Computed values

yttrium copper indium germanide (Y<sub>6</sub>Cu<sub>6</sub>In<sub>2</sub>Ge) in C2/m by DFT (PBEsol) → heat of formation -0.43 eV atom⁻¹
TaWMoSe6 in Cm, sheet, 1 layer by r²SCAN-L (remark: doubtful: it includes the strain energy of another functional's geometry) → heat of formation -0.70 eV atom⁻¹
cadmium magnesium sulfide (Cd<sub>2</sub>MgS<sub>3</sub>) in Cc by HSE06 hybrid DFT → heat of formation -1.01 eV atom⁻¹
Ca<sub>2</sub>Pd<sub>5</sub>PtAl<sub>4</sub> intermetallic in Cmmm by DFT (PBEsol) → heat of formation -0.89 eV atom⁻¹
Co<sub>3</sub>Ir<sub>3</sub>Mn<sub>3</sub>Pb<sub>2</sub>Si in Imm2 by DFT (PBEsol) → heat of formation 0.04 eV atom⁻¹
MnFe4Ni5 in P4/m by DFT (PBEsol) → heat of formation -0.02 eV atom⁻¹
nickel zinc oxide (Ni<sub>3</sub>ZnO<sub>7</sub>) in R-3 by GAM → heat of formation -0.42 eV atom⁻¹
yttrium scandium nitride (YSc<sub>2</sub>N<sub>3</sub>) in P2<sub>1</sub>/m by DFT-LDA (remark: doubtful: it includes the strain energy of another functional's geometry) → heat of formation -2.19 eV atom⁻¹
Al5AsSb4 in Imm2 by DFT (PBEsol) → heat of formation -0.17 eV atom⁻¹
GeO<sub>4</sub>Pb<sub>2</sub> in Fddd by r2SCAN meta-GGA → heat of formation -1.51 eV atom⁻¹
As<sub>2</sub>In<sub>6</sub>NPSb<sub>2</sub> in Cm by DFT (PBEsol) → heat of formation 0.00 eV atom⁻¹
AsNb<sub>2</sub>PRh<sub>2</sub> in P2<sub>1</sub>/m by BEEF-vdW → heat of formation -0.73 eV atom⁻¹